First-principles data

The point defect Na_Ti (3-fold site) in Ti₃AlC₂ MAX phase (1 out of 24) was studied in r2SCAN+rVV10 (remark: doubtful: it includes the strain energy of another functional's geometry), where its substitution energy equals 5.0 eV.
The point defect Mo_Ti in TiS₂ in I4₁/amd, No. 141 (1 out of 8) was studied in DFT-r2SCAN (remark: doubtful), where its substitution energy equals 2.8 eV.
Within DFT-PBEsol, vanadium at the Ti position in cubic TiAl₃ (1 out of 8) is found to have a substitution energy of 1.0 eV.
Within MACE-MPA-0+D3(BJ) (machine-learned potential), Au substituting for Si in SiO2 in P6322 (1 in 12) is found to have a substitution energy of 12.1 eV.
The point defect Ge_Al (site 1 of 2) in RhNiAl₂ in P4/mmm, No. 123 (1 out of 12) was studied in DFT-r2SCAN, where its substitution energy equals 1.6 eV.
Within PET-OMat-S (machine-learned potential), the point defect Ti_Sb (next to 6 Te) in GeSb₄STe₆ in P-3m1, No. 164 (1 out of 16) (remark: doubtful: it includes the strain energy of another functional's geometry) is found to have a substitution energy of -1.3 eV.
The point defect Ag_Pd (site 3 of 3) in Y₃Pd₂Cu in P-3m1, No. 164 (1 out of 12) was studied in DFT-r2SCAN, where its substitution energy equals 1.2 eV.
Within DFT-r2SCAN, the point defect Hf_In in InS in Pnnm, No. 58 (1 out of 16) (remark: doubtful) is found to have a substitution energy of -0.7 eV.
Within DFT (LDA), the point defect Re_Cu in CsCl-type PdCu (1 out of 16) (remark: doubtful: it includes the strain energy of another functional's geometry) is found to have a substitution energy of 0.8 eV.
Sn substituting for Mg in Mg3Y3PtPd2 in P31m (1 in 9) was studied in DFT (LDA) (remark: doubtful: it includes the strain energy of another functional's geometry), where its substitution energy equals -0.9 eV.
The point defect Ga_Cd in Cu₂CdSiS₂Se₂ in C2, No. 5 (1 out of 4) was studied in r2SCAN+D3(BJ)-ATM, where its substitution energy equals 1.1 eV.
Within SOGGA, the point defect Ag_Pd (site 4 of 4) in YPd₉In₂ in P4/mmm, No. 123 (1 out of 18) (remark: doubtful: it includes the strain energy of another functional's geometry) is found to have a substitution energy of 0.2 eV.
Within DFT-r2SCAN, the point defect Li_Zn (next to 2 Pd and 10 Zn) in PdZn₈ in I4/mmm, No. 139 (1 out of 24) is found to have a substitution energy of -0.7 eV.
Within DFT-HSE06, Bi substituting for Cd (next to 3 S and 1 Se) in MgCd3S3Se in P1 (1 in 12) is found to have a substitution energy of 2.5 eV.
P substituting for Sb in Li3SbS4 in I-42m (1 in 8) was studied in MACE-MPA-0 (machine-learned potential), where its substitution energy equals -0.4 eV.
The point defect Se_Te in SrAg₂Te₂ in I4/mmm, No. 139 (1 out of 18) was studied in DFT (LDA) (remark: doubtful: it includes the strain energy of another functional's geometry), where its substitution energy equals -0.3 eV.
The point defect Au_Cu in CuO in P4₂/mmc, No. 131 (1 out of 16) was studied in BLYP (remark: doubtful: it includes the strain energy of another functional's geometry), where its substitution energy equals 1.4 eV.
The point defect Nb_Sn (next to 2 S and 4 Te) in TiSn₃S₄Te₄ in C2, No. 5 (1 out of 6) was studied in DFT-PBEsol, where its substitution energy equals -1.4 eV.
Within DFT-HSE06, the point defect Cu_Ag (12-fold site) in YAg₈Al₄ in C2/m, No. 12 (1 out of 16) is found to have a substitution energy of -0.1 eV.
The point defect Pd_Si (9-fold site) in Nb₅Si₃ in Fmmm, No. 69 (1 out of 12) was studied in DFT-r2SCAN (remark: doubtful), where its substitution energy equals 2.0 eV.
The point defect Sb_Te in BeCu₂SiTe₄ in I-42m, No. 121 (1 out of 16) was studied in r2SCAN+D4 (remark: doubtful), where its substitution energy equals 0.7 eV.
Within N12, the point defect Bi_Hg (site 1 of 2) in AgHg₂BSe₄ in I-4, No. 82 (1 out of 8) (remark: doubtful: it includes the strain energy of another functional's geometry) is found to have a substitution energy of 0.5 eV.
Within DFT-PBEsol, Ba substituting for Sr in SrCaGe in P31m (1 in 9) is found to have a substitution energy of 0.1 eV.
The point defect Ge_Si in Mg₂Pd₃Si in R-3m, No. 166 (1 out of 4) was studied in PET-OMat-S (machine-learned potential), where its substitution energy equals 0.4 eV.
The point defect Se_B (9-fold site) in Ta₃B₄ in Immm, No. 71 (1 out of 20) was studied in DFT-PBEsol, where its substitution energy equals 5.9 eV.
Within DFT-HSE06, As substituting for Se in BeAg2GeSe4 in I-4 (1 in 16) (remark: doubtful: it includes the strain energy of another functional's geometry) is found to have a substitution energy of 1.6 eV.
Within r2SCAN+rVV10, vanadium at the Si position in Sn₆SiO₈ in F-43m, No. 216 (1 out of 4) (remark: doubtful: a missing or small moment may come from starting with too little spin, or none) is found to have a substitution energy of 2.0 eV.
Sn substituting for In (site 3 of 3) in In3AlP2Sb2 in Pm (1 in 12) was studied in DFT-r2SCAN, where its substitution energy equals 1.3 eV.
The point defect Ir_Sn in α-Sn (1 out of 32) was studied in OFR2 (remark: doubtful: it includes the strain energy of another functional's geometry), where its substitution energy equals 1.4 eV.
Within DFT-HSE06, the point defect Pb_Ge in GeSe₂ in I-42d, No. 122 (1 out of 10) (remark: doubtful: it includes the strain energy of another functional's geometry) is found to have a substitution energy of 0.8 eV.
Within SOGGA, Au substituting for Co in Ru6CoAg in P4/mmm (1 in 4) (remark: doubtful: it includes the strain energy of another functional's geometry) is found to have a substitution energy of 1.2 eV.
Within DFT-r2SCAN, Bi substituting for Si in Cu2SiSe3 in Cmc21 (1 in 6) is found to have a substitution energy of 1.2 eV.